DFT results

Pt on Al's site in wurtzite AlN (space group P63mc) was studied in DD-RSH-CAM, where its emission width at 300 K (hole capture at charge -1) equals 0.54 eV.
A metal with a share of the trapped electrons at an O vacancy (charge 0) in amorphous oxide with a metal composition of In:Ga:Zn = 5:1:6 was studied in HSE06 ΔSCF on r2SCAN geometries (remark: not checked against measurements; a learned potential made the glass; some sites may ionize in a larger cell; some sites include a lasting rearrangement of the glass), where its core-level In 3d binding-energy shift (relative to its element's mean in the defect-free film, highest of 15 sites where that is In) equals 0.17 eV, its scatter (1σ) of the core-level In 3d binding-energy shift (over 15 sites where that is In) equals 0.31 eV, its core-level In 3d binding-energy shift (relative to its element's mean in the defect-free film, mean over the 8 sites where it's bonded to 3 O) equals -0.30 eV and its core-level In 3d binding-energy shift (relative to its element's mean in the defect-free film, mean over the 6 sites where it's bonded to 4 O) equals -0.40 eV.
Within HSE06, polar orthorhombic (Pca21) Hf0.5Zr0.5O2 with S on 3.12% of the anion sites (stress-free, Hf16Zr16O62S2 SQS supercell, one configuration) (remark: not checked against measurements) is found to have a Hill bulk modulus of 205 GPa and a Hill shear modulus of 106 GPa.
Within r2SCAN-D4//rev-vdW-DF2, Mg(C7H17N)(C5H5)2(cr) (SMILES code CC(C)C(N)C(C)C for C7H17N) (crystal of discrete molecules packed in C2/c, 4 f.u. in the primitive cell) (remark: the same calculation in rev-vdW-DF2 missed its lab check on differences between like compounds) is found to have a static sublimation energy (no vibrations) of 118.6 kJ/mol, a sublimation enthalpy at 298 K (estimated as the static energy minus 2RT) of 113.6 kJ/mol and a D4 dispersion part of the static sublimation energy of 68.1 kJ/mol.
an isolated Ir adatom at an Mg-alloyed B-type step edge on Ir(111) (Mg in alternate edge sites) was studied in r2SCAN+rVV10 (remark: the adatom is metastable, as it's lower once it enters or rearranges the surface; the added element's arrangement is assumed), where its distance to the nearest Ir atom (at the step's foot) equals 2.46 Å, its Bader charge (at the step's foot) equals -0.35 e and its magnitude of its Hirshfeld spin moment (at the step's foot) equals 0.12 μB.
Within rev-vdW-DF2, Al(acac)I2 adsorbed on Al-terminated θ-CuAl2(001) (acac: acetylacetonate) (remark: an adsorbate has partly split) is found to have a shortest bond from adsorbate Al to surface Al of 2.72 Å, a shortest bond from adsorbate C to surface Al of 2.17 Å, a shortest bond from adsorbate O to surface Al of 1.87 Å, a shortest bond from adsorbate I to surface Al of 2.64 Å, a longest C-C bond length within the adsorbate of 1.52 Å and a longest Al-O bond length within the adsorbate of 1.90 Å.
dissociative electron attachment to gas-phase BHF2 yielding F⁻ and BHF was studied in B2GP-PLYP-D3(BJ)//ωB97X-D3(BJ) (remark: not checked against measurements), where its thermochemical threshold energy at 0 K equals 4.00 eV.
Within r2SCAN, an In atom (neighbours O at 2.12, 2.13, 2.18 and 2.24 Å; nearest metal Ga at 2.79 Å; 1.79 Å from the defect) with the most spin in its sphere at an O vacancy holding one H (charge 0; as H on metal; the missing O was bonded to 1 In, 1 Ga and 1 Zn; nearest metals Ga at 1.6 Å, In at 1.8 Å, Ga at 2.6 Å, Ga at 3.5 Å and Ga at 3.6 Å) in amorphous InGaZnO4 (remark: a learned potential made the glass; the structure isn't a minimum in HSE06; this form is never the stable one in HSE06) is found to have a net s spin on the atom (in its PAW sphere) of 0.070 electrons, a net p spin on the atom (in its PAW sphere) of 0.074 electrons and a net d spin on the atom (in its PAW sphere) of 0.012 electrons.
A strontium atom occupying a hafnium lattice site in monoclinic HfO2 (N↑ − N↓ equivalent to 0 μB at q = 0 and 1 μB at q = -1, higher-lying local minimum at q = 0) was studied in HISS + one-dimensional multiphonon theory with HSE06 coupling (remark: one charge is never the lowest (negative U); the host also self-traps holes; other routes probably dominate; such values missed their lab check badly, and real capture can be far faster), where its direct multiphonon capture cross-section at 300 K (hole capture at charge -1) equals 1.2e-18 cm².
Interstitial copper in ferroelectric LiNbO3 was studied in DD-RSH-CAM (remark: a lower state may be missing; the guest may have taken a host atom's site; a further charge may be stable; this method missed its lab check), where its lowest stable charge equals 0.00 e.
oxygen-deficient antipolar Pbca Hf0.5Zr0.5O2 with cation fractions of 6.25% Gd and 3.12% Si compensated by vacancies at 1.56% of the oxygen positions (stress-free, Zr15Hf14Gd2SiO63 SQS supercell, one configuration) was studied in r2SCAN+rVV10, where its effective coordination number of Gd equals 6.8, its mean bond length of Gd equals 2.301 Å, its effective coordination number of Hf equals 6.7, its mean bond length of Hf equals 2.135 Å, its effective coordination number of Zr equals 6.6 and its mean bond length of Zr equals 2.138 Å.
Interstitial H in ZnTe (space group F-43m) was studied in r2SCAN+rVV10 with HSE06 band edges, where its highest stable charge equals 1 e and its lowest stable charge equals -1 e.